Crystal & Symmetry & System & Theory & Remark & Result & measured \\
\hline
GaNbO$_{4}$(100) slab & C2/m & 6.0 Å slab & PBEsol & - & ionization energy 7.58 eV & - \\
In$_{3}$AlGaN$_{2}$As$_{3}$ & Cm & - & LDA & - & enthalpy of formation -0.27 eV atom⁻¹ & - \\
NbWTe4 & Cm & sheet, 1 layer & MACE-MPA-0 (machine-learned potential) & doubtful: it includes the strain energy of another functional's geometry & enthalpy of formation -0.27 eV atom⁻¹ & - \\
W$_{2}$MoSi$_{6}$ & C222 & Ta on the Mo site ($\mathrm{Ta_{Mo}}$), 1-in-4 replacement & r2SCAN & - & a-axis lattice constant 4.608 Å; length of lattice vector b 7.973 Å; cell length c 6.579 Å; doped-site bond distance d$_{avg}$, averaged over the 10 nearest neighbours 2.632 Å; relative change in volume per atom 0.625 % & - \\
SiO$_{2}$(110) slab & I$\bar{4}$ & 6.3 Å slab & HSE06@PBE & - & electron affinity 4.21 eV & SiO2 (amorphous): electron affinity 0.9 eV (298 K) \\
Pb$_{2}$HfZrO$_{6}$ & R3m & neutral Pb vacancy ($\mathrm{V_{Pb}}$) (site 2 of 2), 30-atom simulation cell, with respect to the elemental phases & MACE-MPA-0+D3(BJ) (machine-learned potential) & - & E$_{f}$ 3.99 eV & - \\
CsSbF$_{6}$(11$\bar{2}$0) slab & R$\bar{3}$ & 3.8 Å slab & r2SCAN & doubtful & film thickness (nucleus to nucleus) 2.936 Å & - \\
InAl$_{5}$N$_{6}$ & P3m1 & O on the N site ($\mathrm{O_{N}}$) (site 2 of 6), doped with 16.7% oxygen & r2SCAN & doubtful & net spin magnetic moment per cell 0.207 Bohr magnetons; max. atomic spin moment m$_{s}$ 0.042 Bohr magnetons & - \\
δ′-NbN & P63/mmc & (10-10) surface, 7.7 Å film & PBE & - & electron work function 3.46 eV & NbN (phase not stated): work function 3.92 eV \\
ordered Al$_{0.5}$Ga$_{0.5}$P & P$\bar{4}$m2 & Fe on the Al site ($\mathrm{Fe_{Al}}$), doped with 10% iron & HSE06 & - & computed gap between the highest occupied and lowest unoccupied levels 0.000 eV; net spin magnetic moment per cell 3 Bohr magnetons; max. atomic spin moment m$_{s}$ 2.942 Bohr magnetons & - \\
NiAl & C2/m & (100) surface, 10.7 Å film & r2SCAN & - & computed band gap 0.00 eV & bulk NiAl (CsCl structure, Pm-3m): band gap 0 eV (metallic, no gap) \\
InGaSeTe & Cm & nanosheet, 1 layer thick & PET-OMat-S+D3(BJ) (machine-learned potential) & - & cleavage energy 0.27 J m⁻² & - \\
MgF$_{2}$ & P3$_{1}$21 & O on the F site ($\mathrm{O_{F}}$), doped with 16.7% oxygen & PBE & - & net spin magnetic moment per cell 1 Bohr magnetons; max. atomic spin moment m$_{s}$ 0.519 Bohr magnetons & - \\
ordered Cs$_{0.25}$Rb$_{1.75}$O & P$\bar{4}$3m & - & PBEsol & - & directional harmonic mean hole mass ⟨1/m$_{h}$*⟩⁻¹ 2.868 m_e; enthalpy of mixing ΔH$_{mix}$ from the Fm$\bar{3}$m end members Rb$_{2}$O and Cs$_{2}$O 3.980 meV per atom & - \\
WN & P6$_{3}$mc & neutral W vacancy ($\mathrm{V_{W}}$), periodic cell with 36 atoms & r2SCAN & - & electronic DOS in a window of about ±0.4 eV centered on the Fermi energy 0.556 states/eV per atom & - \\
TiIr$_{3}$O$_{8}$ & P2/m & neutral O vacancy ($\mathrm{V_{O}}$) (site 2 of 4), 24-atom simulation cell, with respect to the elemental phases & PBE & - & E$_{f}$ 3.39 eV & - \\